Calculated properties

[PBEsol] (10-10) face of GaN whose topmost Ga atoms each carry one NH2 and whose topmost N atoms each carry one H, band of the symmetric N-H stretch of weakly hydrogen-bonded NH2 bonded to Ga and Hf (one mode per cell) at the reacting site after the step N-H* + HfCl4 → N-HfCl3* + HCl, 1.0 nm² cell (remark: the product may have lower forms): ω_harm = 3311 cm-1
[DD-PBE0 on HSE06 geometries] gallium(III) arsenide (GaAs), S_As-V_Ga complex, charge 0, spin 1, about Cs symmetry, nucleus: As with 3 Ga at 2.44 to 2.47 Å, 3.61 Å from the atom with the most spin (remark: the ground state is unsure): arsenic-75 quadrupolar coupling constant CQ = 43.5 MHz, ∫(ρ↑ − ρ↓) dV over the atom's Voronoi cell = 0.242 electrons
[LAK on r2SCAN+rVV10 geometries] 2H-phase MoS2 (P63/mmc) with 1% Br-for-S substitution (dopant concentration 3.7×10²⁰ cm⁻³), bulk layered crystal, periodic array of neutral dopants, at the undoped r2SCAN+rVV10 lattice, site symmetry m, no spin-orbit coupling (remark: not checked against measurements; another form is close in energy, and other methods may prefer it; one dopant per cell can't show mixed charge states): free-carrier-to-dopant ratio n_free/N_dop (carriers in host bands) = 0.00
[HSE06] an O vacancy near the interface of HfO2 on GaN(0001), 1.5 Å into the amorphous HfO2 from interface 2, the N face, (000-1), of GaN against HfO2, at a site bonded to 3 Hf (remark: one site in one model; this method missed its lab check): isotropic HFCC (177Hf) of the atom with the largest spin population, charge state -1 = 75.8 MHz
[rev-vdW-DF2//r2SCAN+rVV10] hydroxylated m-ZrO2(001) (7.5 bridging OH nm⁻²), reaction O-H* + Ta(NtBu)(NEt2)3 → O-Ta(NtBu)(NEt2)2* + HNEt2 (first ligand exchange), 1.07 nm² cell (remark: r2SCAN+rVV10 missed its lab check on barriers; a lower path may exist; crowded by its periodic images): activation energy from the adsorbed state = 0.52 eV, relative energy of the transition state (zero = separated reactants) = -0.87 eV, energy barrier of the reverse surface reaction, from adsorbed products = 0.65 eV
[ωB97M-V/SMD//B3LYP-D4] transition state in the aqueous oxidation of the Ge-Ge bond of GeH2(GeH3)-GeH3 (a cluster model of germanium) by HO2⁻, 4 further explicit waters, etchant at 1 mol/L, one-step oxidation; at this point: 2 Ge-O bonds form, Ge-Ge breaks, O-O breaks and H transfer (remark: probably too high, as this functional overestimates saddles with a long O-O bond): Wiberg bond index (WBI) for the Ge-Ge bond to the departing group = 0.70, intrinsic atomic orbital (IAO) charge on the Ge center = 0.27 e, q_IAO(leaving Ge) = 0.38 e, Wiberg index for the partially formed Ge-O bond = 0.31
[RPBE//rev-vdW-DF2] reaction MoBr4* → MoBr3* + Br* on Si-terminated tetragonal MoSi2(112) precovered with 6.5 CH3 per nm², 1.24 nm² cell (remark: the layer has a lower arrangement that the search missed; the surface itself rearranges; the layer rearranges into a higher form than its reference, and a lower one may exist; may include a further rebuilding of the surface; it binds differently on the clean surface): TS energy shift, covered minus clean surface, gas-referenced = 5.24 eV
[LAK on r2SCAN geometries] amorphous oxide with a metal composition of In:Ga:Zn = 1:2:1, Ga atom (bonded to 4 O at 1.83 to 1.88 Å) (the higher in coupling of 2 such), defect-free, quenched sample 6 (remark: such values missed their lab check; a learned potential made the glass): ⁷¹Ga NMR quadrupolar coupling parameter C_Q = 10.5 MHz
[r2SCAN + T-matrix and Boltzmann transport] beta-silicon nitride [P63/m], As_N center, 6h N site, charge -2, As relaxed off the site, no free-carrier scattering, 1e20 defects/cm³, averaged over directions (remark: this method missed its lab check on dopants that give free carriers; the defect's scattering is probably a little low; may not be converged in the phonon mesh; this method makes the pure crystal's conductivity far too high): 300 K lattice thermal conductivity with phonon MFPs boundary-limited to 20 nm = 14.6 W/(m K), 300 K lattice thermal conductivity with phonon MFPs boundary-limited to 100 nm = 24.1 W/(m K), 300 K lattice thermal conductivity with phonon MFPs boundary-limited to 1000 nm = 37.4 W/(m K)
[optB88-vdW//rev-vdW-DF2] AlH(CH3)2* → Al(CH3)2* + H* on Rh-precovered Al/Rh-terminated RhAl(110) (15.8 Rh/nm²), 1.01 nm² cell (remark: the same calculation in rev-vdW-DF2 missed its lab check on clean surfaces' barriers; a bond is so stretched that an adsorbate may be little more than its pieces; a pose with a barely broken bond is lower; an adsorbed state may be short-lived; it may split as it lands; the top lies below the separated reactants or products): activation energy (Ea) relative to the adsorbed reactant state = 0.04 eV
[B3LYP-D4/C-PCM] intermediate in the aqueous oxidation of the Si-Si bond of SiH2-SiH2 in the ring SiH2(SiH2)4 (a cluster model of amorphous silicon) by H2O2, 3 further explicit waters, etchant at 1 mol/L, multistep oxidation; at this point: adduct: interatomic distance r(Si-Si) for the bond to the departing group = 2.357 Å, silicon–oxygen distance in the new bond = 2.050 Å, angle between the newly formed bond and the leaving-group bond = 87 °
[binary-encounter-Bethe (BEB) theory on G0W0 levels//ωB97X-D3(BJ)] gaseous Al(OH)(Me-amd)2, name: bis(N,N'-dimethylacetamidinato)(hydroxo)aluminium (remark: not checked against measurements): ⟨σ_ion v⟩ for Maxwellian electrons at kT_e = 2 eV = 1.3e-15 m³/s, ⟨σ_ion v⟩ for Maxwellian electrons at kT_e = 3 eV = 8.9e-15 m³/s, ⟨σ_ion v⟩ for Maxwellian electrons at kT_e = 5 eV = 5.2e-14 m³/s, ⟨σ_ion v⟩ for Maxwellian electrons at kT_e = 10 eV = 2.6e-13 m³/s
[r2SCAN+rVV10] rock salt Al0.67Sc0.33N with C on 4.17% of the anion sites and O on 4.17% of the anion sites, stress-free, one quasi-random Al32Sc16C2N44O2 cell: mean qB(Al) = 2.52 e, mean qB(Sc) = 1.89 e, mean qB(N) = -2.32 e, mean qB(C) = -2.81 e, mean qB(O) = -1.62 e
[r2SCAN] hafnium diboride (HfB2) [P6/mmm], Li diffusion via vacancies, on Hf's site, paired with a vacancy of Hf (remark: this method missed its lab check; may not be converged with the cell's size): Ea for diffusion at constant cv = 5.51 eV
[r2SCAN] amorphous GaZnO_x (Ga/Zn = 5/1), O atom (bonded to 3 Ga; to 4 Ga without the defect; 2.93 Å from the defect) at an O vacancy with one H 2.1 Å away (charge -1; as H on metal; the missing O was bonded to 3 Ga; the metals nearest to the vacant site are Ga at 1.5 Å, Ga at 1.7 Å, Ga at 2.5 Å, Ga at 3.5 Å and Zn at 3.5 Å) (remark: such values missed their lab check; a learned potential made the glass; metals trap two of the electrons): ¹⁷O C_Q = 3.94 MHz, ηQ = 0.26
[r2SCAN on HSE06 geometries] tetragonal STO, Na_Sr-Na_Sr complex, charge -1, spin 1/2, about C1 symmetry, nucleus: O with 2 Ti at 2.07 Å and 2 Sr at 2.75 to 2.79 Å, with the most spin (remark: this charge is never the stable one; some of the distortion may be the host's own; in a test radical the isotropic part was over 25% off the all-electron value): a_iso(¹⁷O) = -67.2 MHz, ¹⁷O dipolar hyperfine coupling T (A∥ = a_iso + 2T) = -86.8 MHz
[r2SCAN+rVV10] short-circuited Au(111)/Pca2_1-ZrO2(001)/Au(111) heterostructure, 8 cation planes thick, fcc Au strained to fit the film, abrupt single-domain model, polarization counted from cubic fluorite, planes counted from the interface that the polarization points away from (remark: not checked against measurements; an electrode reconstructed): g(EF) for cation layer 7 = 0.0021 per eV per cation, g(EF) for cation layer 8 = 0.034 per eV per cation
[HSE06] 4H-silicon carbide, Mg_Si-F_i complex, 4H polytype, charge 0, spin 1/2, on the quasi-cubic site of Si, about Cs symmetry, nucleus: F with 1 C at 1.44 Å and 1 Mg at 1.79 Å, part of the defect, 2.38 Å from the atom with the most spin: ∫(ρ↑ − ρ↓) dV over the atom's Voronoi cell = 0.022 electrons, PAW-sphere s spin population of the atom = 0.002 electrons, atomic p spin population ρp (PAW sphere) = 0.011 electrons
[r2SCAN molecular dynamics] bare Cu(111) surface, one impact of a neutral 25 eV O atom, incident along the normal, on a line that passes 0.71 Å from Cu at the top and 1.90 Å from Cu at the top, slab at 0 K (remark: not checked against measurements; one trajectory, not a mean): polar exit angle θf of scattered O, measured from the normal = 53 °, deflection angle of the reflected O from its incoming direction = 127 °
[r2SCAN on r2SCAN+rVV10 geometries] pristine Ru(0001), O atom (bonded to C and Ti, and to Ru of the surface; one of 3 alike) of intact adsorbed Ti(OiPr)4, coverage 0.63 per nm²: Bader atomic charge q(O) in the electronic ground state = -1.15 e, Bader atomic charge q(O) in the core-hole final state, hole charge counted = -0.73 e, adsorbate Bader electron gain in the core-hole state (overstates charge transfer) = 0.59
[LAK ΔSCF on r2SCAN geometries] amorphous HfO2 between Ti3AlC(001) electrodes, Al atom (bonded to 1 O at 1.85 Å and 6 Ti at 2.73 to 2.85 Å; bonded to the added O; 0.3 Å into the electrode from the electrode's outer plane) at interstitial O (1.2 Å outside the electrode's outer plane) in a stack (remark: atoms' shifts narrowly missed their lab check; one small model of the interface; includes a wider rearrangement of the stack; the stack's own moments are left out): Al 2p BE (vs. EF, calibrated to one measured line) = 72.22 eV
[r2SCAN] molybdenum phosphide (MoP) [P-6m2], B_i center, under 1 bar each of B2H6 and H2, if no compound forms (remark: not checked against measurements): log10 of the equilibrium concentration of dissolved B in atoms per host atom at 100 °C = -27.2, log10 of the equilibrium concentration of dissolved B in atoms per host atom at 400 °C = -12.8, log10 of the equilibrium concentration of dissolved B in atoms per host atom at 800 °C = -6.0
[DD-PBE0] interstitial oxygen in amorphous In2O3 (remark: a learned potential made the glass; not checked against measurements, and a related check on crystals missed): std. dev. of the charge-state transition level ε(0/-2) over sites = 0.21 eV, standard deviation over sites of the (0/-2) transition level above the valence band maximum = 0.26 eV
[DD-RSH-CAM] alpha-GeSe [Pnma], Bi on Ge's site (remark: a further charge may be stable; this method missed its lab check): highest thermodynamically stable charge state = 1 e, lowest stable net charge = -1 e